[r2SCAN+rVV10] β-Si3N4(0001) functionalized with 6.0 NH2 and 6.0 NH per square nanometer, reaction Ga-N-H* + SiH2Cl2 → Ga-N-SiH2Cl* + HCl (next cycle's ligand exchange; following N-H* + GaMe3 → N-GaMe2* + CH4 and then N-GaMe2* + NH3 → N-GaMe(NH2)* + CH4 and then N-GaMe(NH2)* + NH3 → N-Ga(NH2)2* + CH4; the grafted Ga is bonded to one N and one NH2 of the surface), 1.50 nm² cell: change in the cell's outward dipole (after the step, with any gaseous product gone, from the surface before the step) = -0.40 e Å
[r2SCAN+rVV10] Ge(111) with a single hydrogen atom chemisorbed on each first-layer germanium atom, etch step (*Ge)GeH2Cl → *GeH + GeHCl(g) (GeHCl leaving), 1.25 nm² cell (remark: the saddle covers only part of the step): change in the cell's outward dipole (at the transition state, from the surface before the step) = -0.16 e Å, Hirshfeld charge of the reacting H atom (at the transition state) = -0.07 e
[r2SCAN+rVV10] non-crystalline SiO2 bearing 4.1 surface OH groups per nm², reaction O-H* + Zr(NMe2)4 → O-Zr(NMe2)3* + HNMe2 (first ligand exchange), 1.45 nm² cell (remark: one patch of a glass that a learned potential made; other bonds change too; the saddle covers only a later part of the step): change in the cell's outward dipole (at the transition state, from the surface before the step) = 0.59 e Å
[r2SCAN+rVV10] clean Si(001)-2×1, strained by +3.0% in its plane, neutral C atom on Si's site, 2.51 nm² cell (remark: a bare dimer is flat rather than buckled in some state; on this stretched face a flat dimer may be lower): change in the cell's outward dipole (with C in the top atomic layer, from the slab with C in the ninth atomic layer) = 0.05 e Å, change in the cell's outward dipole (with C in the second atomic layer, from the slab with C in the ninth atomic layer) = 0.02 e Å, change in the cell's outward dipole (with C in the third atomic layer (between the dimer rows), from the slab with C in the ninth atomic layer) = 0.08 e Å, change in the cell's outward dipole (with C in the third atomic layer (under a dimer row), from the slab with C in the ninth atomic layer) = 0.12 e Å, change in the cell's outward dipole (with C in the fourth atomic layer (between the dimer rows), from the slab with C in the ninth atomic layer) = 0.04 e Å, change in the cell's outward dipole (with C in the fourth atomic layer (under a dimer row), from the slab with C in the ninth atomic layer) = 0.08 e Å
[r2SCAN+rVV10] bare (10-10) surface of AlN, etch step *Al + *NH2 + HF(g) → *Al-F + NH3(g) (HF turning NH2 into NH3; once the site has reacted with 2 HF), 0.93 nm² cell: change in the cell's outward dipole (after the step, with any gaseous product gone, from the surface before the step) = -0.19 e Å
[r2SCAN+rVV10] Si0.5Ge0.5(100) with Si–OH and Ge–H on every dimer, alternating between the two sides of the row, etch step (*Ge)2(*GeH)Si(OH) + H2O(g) → (*Ge)2Si(OH)2 + *GeH2 (H2O breaking the Si-Ge dimer bond), at the Si that starts bonded to O at 1.66, Ge at 2.39, Ge at 2.39 and Ge at 2.46 Å, whose 2.46 Å bond breaks, 1.22 nm² cell (remark: one random arrangement of the alloy): change in the cell's outward dipole (at the transition state, from the surface before the step) = 0.14 e Å, Hirshfeld charge of the reacting Ge atom (at the transition state) = -0.05 e, Hirshfeld charge of the reacting Si atom (at the transition state) = 0.25 e, Hirshfeld charge of the reacting O atom (at the transition state) = -0.13 e, Hirshfeld charge of the reacting H atom (at the transition state) = 0.14 e, change in the cell's outward dipole (with the products adsorbed, from the surface before the step) = -0.10 e Å
[r2SCAN+rVV10] GaN(10-10) passivated with one NH2 group per top-layer Ga and one H atom per top-layer N, reaction NH2* + H2O2 → OOH* + NH3 (surface group's replacement), 0.99 nm² cell: change in the cell's outward dipole (after the step, with any gaseous product gone, from the surface before the step) = -0.06 e Å